crystal  symmetry  system  theory  result
C3H3InO6  P63  H vacancy, site 6c at 0.2 0.7 0.79  r²SCAN+rVV10 with HSE06 band edges  ε(+1/−1) − Ev 3.85 eV; Ec − ε(+1/−1) 2.95 eV
HZO (HfZrO4)  Pc  gallium-on-hafnium substitution adjacent to a vacancy on the oxygen sublattice, an ordered alloy  r²SCAN  ε(+2/+1) − Ev -0.13 eV; ε(+1/−1) − Ev 2.95 eV; ε(−1/−2) − Ev 4.27 eV; ε(−2/−3) − Ev 4.37 eV